DFT results

crystal & symmetry & theory & CIE L* & CIELAB a* & CIELAB b* (+ yellow, − blue) & chroma C* \\
\hline
Ti$_{2}$CuSn & P4/mmm & r2SCAN & 75 & 0.00 & 1 & 1 \\
Y$_{2}$ScAl & Imm2 & r2SCAN & 78 & -1 & 1 & 1 \\
MgZnGe & Pnma & r2SCAN & 81 & 0.00 & -6 & 6 \\
La$_{2}$Al$_{3}$Sn & Pmm2 & r2SCAN & 73 & 3 & -1 & 3 \\